DFT results

Calculations on the cubic Ti3Ir (110) surface [Fm-3m, no. 225] (t_film = 6.6 Å) with rev-vdW-DF2 yield a density of states N(E) averaged over approximately EF ± 0.2 eV of 1.513 states/eV per atom.